First-principles data

When SiH3OC(CH3)(CHC(CH3)(O)) adsorption on Co/Si-terminated CoSi2(110) is calculated with RPBE//rev-vdW-DF2 (remark: the same calculation in rev-vdW-DF2 missed its lab check; a lower, chelated state may have been missed; some starts fell apart, so it may be short-lived), the adsorption energy (negative values indicate binding) is -0.19 eV and the formation energy referenced to gas-phase CH4, H2O, SiH4 and H2 is 6.01 eV.

We ran r2SCAN + Landauer transport on B at the Σ13(431)[-111] symmetric tilt GB in bcc Mo (interstitial impurity, 0.99 impurity atoms per nm²) (remark: this method missed its lab check on pure metals' clean boundaries; may not be converged) and found that its solute-induced increase in specific grain boundary resistance is -0.008 fΩ m², its resistance-area product is 0.802 fΩ m², its mean electron reflectivity is 48.7 % and its G/A (Landauer) is 0.6075 ×10¹⁵ S/m².

We ran r2SCAN ΔSCF on r2SCAN+rVV10 geometries on a Xe atom (no bond to the surface) of reacted XeF2 (split into Xe (with no bond to the surface) and 2 × F (on Al)) on amorphous Al2O3 with a surface OH density of 7.2 nm⁻² (adsorbate coverage of 0.90 per nm²) (remark: its lab check passed, but had no case like this; one small patch, and a learned potential made the glass; the surface is metastable, as it has a lower form; other products may be lower) and found that its binding energy E_b of the xenon 3d5/2 level with respect to the vacuum level of the surface without adsorbates (calibrated to one measured line) is 675.72 eV.

We ran optB88-vdW//rev-vdW-DF2 on Al(N(CH3)3) adsorbed on Al-terminated RuAl(100) (remark: the same calculation in rev-vdW-DF2 missed its lab check) and found that its energy of formation from Al(s), CH4(g), NH3(g) and H2(g) is 2.73 eV.

When CH3N(CH3)CH2CHN(C)CH3 on Al/Co-terminated CoAl(110) is calculated with RPBE//rev-vdW-DF2 (remark: the same calculation in rev-vdW-DF2 missed its lab check), the formation energy w.r.t. CH4(g) + NH3(g) + H2(g) is 8.22 eV.

When gaseous SiF3(Me-amd) (Me-amd: N,N'-dimethylacetamidinato) is calculated with PBE0-D3(BJ), the magnitude of the dipole moment is 6.85 D, the E_HOMO is -6.93 eV, the calculated E_LUMO − E_HOMO is 6.37 eV, the ZPVE is 373.2 kJ mol⁻¹, the molar entropy under standard conditions of pressure, 298 K is 452 J/(mol K) and the harmonic wavenumber of the strongest infrared band is 1550 cm-1.

We ran TASK on r2SCAN geometries on 3C-SiC (F-43m) with As on 6.25% of the Si sites (3.0×10²¹ cm⁻³) (periodic array of neutral dopants, at the undoped r2SCAN lattice, no spin-orbit coupling) (remark: not checked against measurements) and found that its Fermi level position above the conduction band edge of the undoped host in the rigid-band approximation (RBA) at the same electron count is 1.031 eV and its density of states at the Fermi energy for a rigid-band model of the pristine host with equal electron density is 5.2e+21 per eV per cm³.

We ran PBEsol on the band of the O-H stretch of OH bonded to Si (2 modes per cell) at the reacting site before the step O-H* + SiMe2(NMe2)2 → O-SiMe(NMe2)2* + CH4 on amorphous SiO2 surface with 4.1 OH groups per nm² (computational cell 1.5 nm² in area) (remark: one small patch, and a learned potential made the glass) and found that its average length of the stretching bonds is 0.970 angstrom.

When the In–Cs pair (neutral atoms, isolated) (ΔE = E_pair − ΣE_atom, lowest electronic state identified) is calculated with scalar-relativistic MP2 (remark: not checked against measurements), the interaction energy at a separation of 1.6 Å is 32.21 eV, the interaction energy at a separation of 1.8 Å is 16.56 eV, the interaction energy at a separation of 2 Å is 8.582 eV, the interaction energy at a separation of 2.2 Å is 4.383 eV, the interaction energy at a separation of 2.4 Å is 2.104 eV and the interaction energy at a separation of 2.6 Å is 0.850 eV.

When polar orthorhombic Hf0.5Zr0.5O2 (space group 29) with cation-site La at 12.5% and compensating O vacancies on 3.12% of the O sublattice ((001) film, +2% biaxial strain, Hf14Zr14La4O62 SQS cell, single domain, axis 1 = long axis, axis 3 ∥ P (fluorite reference)) is calculated with PBEsol (remark: not checked against measurements; the polar phase is strongly distorted), the second-order elastic constant C11 is 230 GPa, the second-order elastic constant C22 is 312 GPa, the second-order elastic constant C33 is 326 GPa, the second-order elastic constant C23 is 111 GPa, the second-order elastic constant C13 is 87 GPa and the second-order elastic constant C12 is 77 GPa.

We ran CCSD(T)//ωB97X-D3(BJ) on the removal of one oxygen atom from an isolated CrO2Cl molecule to leave CrOCl (remark: not checked against measurements; some of this molecule's thresholds have a large triples correction; spin-contaminated) and found that its dissociation energy at 0 K is 4.77 eV.

We ran r2SCAN+rVV10 on aniline adsorbed on chlorinated monoclinic HfO2(-111), with 2.3 terminal Cl and 6.9 bridging Cl per nm² (coverage 0.76 per nm², intact) and found that its shortest non-bonded adsorbate N to surface Hf distance is 3.34 angstrom and its largest change in d(C–N) from the free to the adsorbed molecule is 0.012 angstrom.

When layered hexagonal AlN doped with 33.3 cat% Sc, held flat (stress-free, Al32Sc16N48 SQS supercell, one configuration) is calculated with r2SCAN+rVV10, the unit-cell volume per cation site is 21.79 Å^3 and the axial ratio is 1.249.

When the reactant-side complex (gas-phase protolysis, NbF5 + H2O2 → Nb(OOH)F4 + HF) (spin multiplicity 1) is calculated with PW6B95-D3(BJ)//ωB97X-D3(BJ) (remark: not checked against measurements), the relative enthalpy ΔH at 298 K (isolated reactants taken as zero) is -66.4 kJ mol⁻¹.

When hydroxylated rutile SnO2(110), with 4.7 terminal OH and 4.7 bridging OH per nm², after adsorbing 6.2 HF per nm² (periodic surface cell, 1.29 nm² in area) is calculated with HSE06//r2SCAN+rVV10 (remark: sensitive to the slab's thickness), the modification-induced vacuum level shift, measured against the potential deep inside the slab is 0.42 eV.

We ran r2SCAN-D4//ωB97X-D3(BJ) on the gas-phase dissociation GaMeI → GaI + CH3 (remark: not checked against measurements) and found that its dissociation energy at 0 K is 0.95 eV.

When the gas-phase dissociative ionization e⁻ + BClBr2 → BBr2 + Cl⁺ + 2 e⁻ is calculated with r2SCAN-D4//ωB97X-D3(BJ) (remark: not checked against measurements), the thermodynamic energy threshold E_thr at 0 K is 17.91 eV.

When C_i-H_i in diamond cubic Si [Fd-3m, no. 227] (charge -1, C1 symmetry, local vibrational mode: the 5th highest of 6) is calculated with r²SCAN, the mode kinetic energy fraction on the defect C is 0.70, the fraction of the mode's kinetic energy on a Si atom 1.88 Å from the defect's C atom is 0.17, the fraction of the mode's kinetic energy on a Si atom 1.89 Å from the defect's C atom is 0.07, the mode kinetic energy fraction on the defect H is 0.04 and the angle of the mode eigenvector to a ⟨100⟩ axis at the defect's carbon atom is 20 °.

When the gas-phase reaction Rh(thd)(cod) + NH3 → Rh(NH2)(cod) + Hthd (cod: 1,5-cyclooctadiene, thd: 2,2,6,6-tetramethyl-3,5-heptanedionato) is calculated with ωB97M(2)//PBE0-D3(BJ) (remark: not checked against measurements), the ΔH_298K for the reaction is 190.0 kJ mol⁻¹.

We ran B3LYP-D4/C-PCM on the first intermediate in the aqueous cleavage of the Si-O bond of Si(OH)3-OSiH3 (a cluster model of SiO2) by H2PO4⁻ (3 further explicit waters, etchant at 1 mol/L, associative path; at this point: adduct) and found that its interatomic distance r(Si-O) for the bond to the departing group is 1.743 angstrom.

We ran r2SCAN+rVV10 on the 6-cation-layer brookite TiO2(010) slab in vacuum (bare slab, Miller indices for a 9.2 × 5.4 × 5.1 Å cell) (remark: this method missed its lab check) and found that its bulk-referenced out-of-plane strain between cation planes 1 and 2 (labeled from the surface, two-face average) is -1.1 %, its bulk-referenced out-of-plane strain between cation planes 2 and 3 (labeled from the surface, two-face average) is 0.0 % and its bulk-referenced out-of-plane strain between cation planes 3 and 4 (labeled from the surface, two-face average) is -0.1 %.

We ran LAK + Boltzmann transport with a constant mean free path on PtGe2 [Pnnm] (r2SCAN structure, axes c < a < b) (remark: not checked against measurements) and found that its three-axis average of the transverse orbital MR at a field-mean free path product of 100 T nm is 1.8 %, its three-axis average of the transverse orbital MR at a field-mean free path product of 1000 T nm is 56 %, its longitudinal orbital magnetoresistance Δρ/ρ at Bℓ = 100 T nm, averaged over three axes is 0.65 % and its longitudinal orbital magnetoresistance Δρ/ρ at Bℓ = 1000 T nm, averaged over three axes is 16 %.

When the gas-phase dissociation n-C3F7 → C2F4 + CF3 (parent molecule: heptafluoropropyl radical) is calculated with PBE0-D3(BJ)//ωB97X-D3(BJ) (remark: not checked against measurements), the dissociation energy at 0 K is 1.72 eV.

When a Ga atom (bonded to 5 O; 3.50 Å from the defect) at interstitial H (charge -1; as H on metal; nearest metals Zn at 1.6 Å, In at 2.1 Å, Zn at 2.1 Å, Ga at 3.0 Å and In at 3.2 Å) in amorphous InGaZnO4 of low density (4.75 g/cm³) is calculated with HSE06 on r2SCAN geometries (remark: such values missed their lab check; a learned potential made the glass; usually not the lowest form at this charge), the gallium-71 quadrupolar coupling C_Q is 4.8 MHz.